[HSE06 on r2SCAN geometries] amorphous In-Ga oxide (In:Ga = 1:5), O atom (bonded to 3 Ga at 1.85 to 2.06 Å), defect-free, quenched sample 6 (remark: such values missed their lab check; a learned potential made the glass): ¹⁷O quadrupole coupling constant (C_Q) = 5.23 MHz
[HSE06 ΔSCF on r2SCAN+rVV10 geometries] pristine anatase TiO2(101), Cl atom (in Cl3Si; bonded to Si) of reacted SiCl4 (split into Cl3Si (on O and Ti) and Cl (on Ti)), coverage = 0.86/nm2 (remark: not checked against measurements; other products may be lower): E_B(Cl 2p3/2) − E_B(Cl 2p3/2, Cl bonded to Si in SiCl4 gas) = -1.16 eV
[DFT (r2SCAN)] magnesium oxide (MgO), Ga_Mg–V_Mg complex, charge -1, atom: Ga with 6 O at 1.96 to 2.14 Å, part of the defect: ground-state partial charge on gallium from Bader analysis = 1.90 e
[DFT (r2SCAN)] ferroelectric orthorhombic hafnium oxide, Y_Hf–H_i complex, charge +1, C1 symmetry, local vibrational mode: the highest of 2, mainly a stretch of O-H: fraction of the mode's kinetic energy localized on the defect's H atom = 0.94, modal KE fraction (O neighbour, 0.97 Å from defect H) = 0.06